FePS [P21/c, #14], Ru_Fe center, 1 in 12 by r2SCAN meta-GGA -> cell length a 5.522 angstrom, lattice constant b 5.516 angstrom, unit cell dimension c 5.569 angstrom, avg. dopant–NN distance (6 neighbors) 2.313 angstrom, per-atom volume change ΔV/V_0 1.368 %
TiNi2ZnAl4 [I4/mmm], V substituting for Ti, 1 in 4 by r2SCAN meta-GGA -> cell length a 3.904 angstrom, unit cell dimension c 14.04 angstrom, avg. dopant–NN distance (12 neighbors) 2.753 angstrom, per-atom volume change ΔV/V_0 -1.114 %
IrSF [R3m, #160] by r2SCAN+D3(BJ) -> cell length a 3.342 angstrom, unit cell dimension c 14.71 angstrom
Y3Rh2AgIn3 [P-62m] by r2SCAN meta-GGA -> cell length a 7.670 angstrom, unit cell dimension c 3.841 angstrom
ZrP2O7 [Pnnm, #58], As_P center, 1 in 8 by HSE06 hybrid DFT -> cell length a 6.761 angstrom, lattice constant b 8.459 angstrom, unit cell dimension c 5.441 angstrom, avg. dopant–NN distance (4 neighbors) 1.667 angstrom, per-atom volume change ΔV/V_0 -0.241 %
Sn3CuO4, F_O center (next to 4 Sn) in a sheet, 1 in 16 by r2SCAN meta-GGA -> cell length a 4.029 angstrom, lattice constant b 7.097 angstrom, z_max − z_min of the atomic positions 2.644 angstrom, avg. dopant–NN distance (4 neighbors) 2.372 angstrom, ΔA_atom/A_atom 0.464 %
In2Si2O7 [Fd-3m, #227], Cr_Si center, 1 in 8 by r2SCAN meta-GGA -> cell length a 9.478 angstrom, avg. dopant–NN distance (6 neighbors) 1.897 angstrom, per-atom volume change ΔV/V_0 1.466 %
Pt7Al [Fm-3m, #225], Ga_Al center, 1 in 4 by r2SCAN meta-GGA -> cell length a 7.842 angstrom, avg. dopant–NN distance (12 neighbors) 2.791 angstrom, per-atom volume change ΔV/V_0 0.148 %